Simulation summary

Sr2CuO2Br (R-3m) / PBE+D3(BJ) (remark: doubtful) / hole mass (harmonic mean over directions): 7.468 m_e
HfTiN₂ (P6̄m2) / MACE-MPA-0 (machine-learned potential) / formation energy: -1.7 eV/atom
DyPtBi (F-43m) / PBE / formation energy: -0.9 eV/atom
GeSb₂Te₄, 2D form / HSE06 (remark: doubtful) / ionization energy: 4.8 eV